Calculations on an O vacancy near the interface of orthorhombic HfO2(100) on amorphous SiO2 (5.7 Å into the amorphous SiO2 from interface 1, at a site bonded to 2 Si) with TASK (remark: one site in one model; a metastable level in HSE06; includes a wider rearrangement of the stack; the same calculation in HSE06 missed its lab check) yield a transition level above valence band of orthorhombic HfO2 (+2/+1) of 2.47 eV and a transition level above valence band of orthorhombic HfO2 (+1/0) of 1.87 eV.